Calculated properties

crystal & system & theory & remark & Fermi-level-referenced O 1s binding energy (calibrated with one measured line) [eV] \\
\hline
monoclinic HfO2(001) between Ti3AlC(001) electrodes & O atom (bonded to 1 Al at 1.90 Å and 2 Hf at 2.00 to 2.12 Å; 2.7 Å from the defect's centre; 1.9 Å into the monoclinic HfO2(001) from the electrode's outer plane) at a Ti vacancy (in the electrode's outer plane) in a stack & PBEsol ΔSCF on r²SCAN geometries & atoms' shifts narrowly missed their lab check; one small model of the interface; atoms move off their sites; the stack's own moments are left out; the oxide's binding energies are probably too high & 531.36 \\